Task: estimate the DFT-PBEsol result for chemical (antisite) disorder in cobalt monosilicide (P2₁3) (long-range order parameter 0.50, where 1 is ordered and 0 random, begun with parallel moments) (remark: the lattice partly rebuilt itself on relaxing; a cell changed shape, which a film might not allow; not fully relaxed).
Answer: typical d_NN(Co–Co) 2.51 Å, typical shortest Co–Si distance for each Co atom 2.23 Å and typical d_NN(Si–Si) 2.49 Å

Q: What does DFT-PBEsol give for randomly placed Si atoms on Co sites in CoSi2 (Fm-3m) (5.8 per 100 lattice sites, or 17% of the Co sites)?
A: The typical d_NN(Co–Co) is 3.77 Å, the typical shortest Co–Si distance for each Co atom is 2.26 Å and the typical d_NN(Si–Si) is 2.50 Å.